According to HSE06, a (100)-oriented surface of lanthanum iridium germanide LaIr₂Ge₂ (P4/nmm, no. 129) (film thickness 8.5 Å) has a work function Φ of 4.02 eV.
At the HSE06 level, a (010)-oriented surface of Ti₂Hf₃C₂N₃ (Imm2, no. 44) (film thickness 4.5 Å) shows a work function Φ of 2.30 eV.
According to WC, a (010)-oriented surface of Pt₂BaAsSb (P2₁/m, no. 11) (film thickness 4.6 Å) has a work function Φ of 3.35 eV.
According to HSE12s, a (110)-oriented surface of CaMgYZn intermetallic (P4mm, no. 99) (film thickness 5.0 Å) has a work function Φ of 3.03 eV.